When Bi3LiSe6Tl2 in C2/m is calculated with PBE, the shortest Tl–neighbor distance in the first coordination shell is 3.198 angstrom and the maximum distance from Tl to its first-shell neighbors is 3.238 angstrom.
When S4Tl2ZnZr in C2/m is calculated with PBE, the shortest Tl–neighbor distance in the first coordination shell is 3.008 angstrom and the maximum distance from Tl to its first-shell neighbors is 3.726 angstrom.